DFT results

the gas-phase dissociative ionization e⁻ + (SiMe2OMe)2O → CH3Si(O)(CH3)OCH3 + SiMe2(OMe)⁺ + 2 e⁻ (parent molecule: 1,3-dimethoxytetramethyldisiloxane) was studied in B2GP-PLYP-D3(BJ)//ωB97X-D3(BJ) (remark: not checked against measurements), where its reaction threshold energy from thermochemistry at 0 K equals 12.02 eV.